Simulation summary

crystal  case  method  remark  result
boron–indium neutral-atom pair in isolation  most stable electronic state found, E = 0 for the dissociated atoms  scalar-relativistic CCSD(T)  not checked against measurements  energy relative to the separated atoms at R = 0.9 Å 69.22 eV; energy relative to the separated atoms at R = 1 Å 44.79 eV; energy relative to the separated atoms at R = 1.1 Å 29.55 eV; energy relative to the separated atoms at R = 1.2 Å 19.55 eV; energy relative to the separated atoms at R = 1.3 Å 12.70 eV; energy relative to the separated atoms at R = 1.4 Å 7.988 eV
an isolated pair of neutral Ni and Xe atoms  lowest electronic state found, relative to the separate atoms  scalar-relativistic LDA  not checked against measurements  energy relative to the separated atoms at R = 0.3 Å 9188.6 eV; energy relative to the separated atoms at R = 0.35 Å 6170.4 eV; energy relative to the separated atoms at R = 0.4 Å 4331.7 eV; energy relative to the separated atoms at R = 0.45 Å 3077.5 eV; energy relative to the separated atoms at R = 0.5 Å 2191.8 eV; energy relative to the separated atoms at R = 0.6 Å 1188.6 eV
an isolated pair of neutral Cr and Ag atoms  lowest electronic state found, relative to the separate atoms  scalar-relativistic r²SCAN  not checked against measurements  energy relative to the separated atoms at R = 1.2 Å 53.97 eV; energy relative to the separated atoms at R = 1.3 Å 35.53 eV; energy relative to the separated atoms at R = 1.4 Å 22.82 eV; energy relative to the separated atoms at R = 1.5 Å 14.61 eV; energy relative to the separated atoms at R = 1.6 Å 9.229 eV; energy relative to the separated atoms at R = 1.8 Å 3.213 eV
carbon–iodine neutral-atom pair in isolation  most stable electronic state found, E = 0 for the dissociated atoms  scalar-relativistic PBE0  not checked against measurements  energy relative to the separated atoms at R = 1.1 Å 41.17 eV; energy relative to the separated atoms at R = 1.2 Å 24.81 eV; energy relative to the separated atoms at R = 1.3 Å 14.04 eV; energy relative to the separated atoms at R = 1.4 Å 7.094 eV; energy relative to the separated atoms at R = 1.5 Å 2.703 eV; energy relative to the separated atoms at R = 1.6 Å -0.008 eV
selenium–zirconium neutral-atom pair in isolation  most stable electronic state found, E = 0 for the dissociated atoms  scalar-relativistic LDA  not checked against measurements  energy relative to the separated atoms at R = 0.3 Å 8601.5 eV; energy relative to the separated atoms at R = 0.35 Å 5787.7 eV; energy relative to the separated atoms at R = 0.4 Å 4002.8 eV; energy relative to the separated atoms at R = 0.45 Å 2883.7 eV; energy relative to the separated atoms at R = 0.5 Å 2135.4 eV; energy relative to the separated atoms at R = 0.6 Å 1132.9 eV
beryllium–tellurium neutral-atom pair in isolation  most stable electronic state found, E = 0 for the dissociated atoms  scalar-relativistic r²SCAN  not checked against measurements  energy relative to the separated atoms at R = 1.5 Å 3.661 eV; energy relative to the separated atoms at R = 1.6 Å 1.123 eV; energy relative to the separated atoms at R = 1.8 Å -1.592 eV; energy relative to the separated atoms at R = 2 Å -2.433 eV
lithium–tantalum neutral-atom pair in isolation  most stable electronic state found, E = 0 for the dissociated atoms  scalar-relativistic PBE0  not checked against measurements; lacks spin-orbit coupling, which matters here  energy relative to the separated atoms at R = 2.2 Å -0.699 eV
sodium–manganese neutral-atom pair in isolation  most stable electronic state found, E = 0 for the dissociated atoms  scalar-relativistic r²SCAN  not checked against measurements  energy relative to the separated atoms at R = 0.45 Å 776.7 eV; energy relative to the separated atoms at R = 0.5 Å 561.9 eV; energy relative to the separated atoms at R = 0.6 Å 318.2 eV; energy relative to the separated atoms at R = 0.7 Å 197.4 eV; energy relative to the separated atoms at R = 0.8 Å 129.1 eV; energy relative to the separated atoms at R = 0.9 Å 84.83 eV